Calculated properties

rev-vdW-DF2 gives the surface reaction SiCl₄* → SiCl₃* + Cl* on silicon-terminated CoSi₂(111) precovered with 1.3 iPr-amd/nm² (1.49 nm² cell, iPr-amd: N,N'-diisopropylacetamidinate) (remark: this method missed its lab check on clean surfaces' barriers; the saddle is mainly another motion than the bond's breaking; the clean surface's cell may differ in width) an energy of the transition state less that on the clean surface, both relative to the gas of -0.14 eV.

r2SCAN meta-GGA gives interstitial-type In defect near the boundary of non-crystalline Al₂O₃ on non-crystalline InGaZn₄O₇ (0.7 Å deep in the amorphous InGaZn₄O₇ measured from interface #2, number of O bonds 5 for charge +3 e and 5 for charge +1 e) (remark: one site in one model; shallow levels aren't counted; includes a wider rearrangement of the stack; the defect moves or rebonds away from this site) a stable charge across the gap of amorphous InGaZn4O7 of 3 e.